an isolated pair of neutral Cl and Co atoms, lowest electronic state found, relative to the separate atoms by scalar-relativistic r2SCAN (remark: not checked against measurements) -> E_int at R = 0.2 Å 8740.6 eV, E_int at R = 0.25 Å 5468.6 eV, E_int at R = 0.3 Å 3571.2 eV, E_int at R = 0.35 Å 2399.6 eV, E_int at R = 0.4 Å 1661.3 eV, E_int at R = 0.45 Å 1190.2 eV
free pair of neutral gold and bismuth atoms, pair energy minus the sum of the isolated-atom energies, lowest state found by scalar-relativistic ωB97M-V (remark: not checked against measurements) -> E_int at R = 1 Å 411.6 eV, E_int at R = 1.1 Å 264.6 eV
free pair of neutral lithium and tantalum atoms, pair energy minus the sum of the isolated-atom energies, lowest state found by scalar-relativistic ωB97M-V (remark: not checked against measurements) -> E_int at R = 0.4 Å 688.3 eV, E_int at R = 0.45 Å 493.8 eV, E_int at R = 0.5 Å 360.8 eV, E_int at R = 0.6 Å 203.4 eV
free pair of neutral nickel and rubidium atoms, pair energy minus the sum of the isolated-atom energies, lowest state found by scalar-relativistic Hartree-Fock (remark: not checked against measurements) -> E_int at R = 2 Å 4.593 eV, E_int at R = 2.2 Å 3.297 eV, E_int at R = 2.4 Å 2.489 eV